[r2SCAN] Nd₃Pt₃Bi₄ (I4̄3d): shear modulus G = 21 GPa, elastic modulus (E) = 58 GPa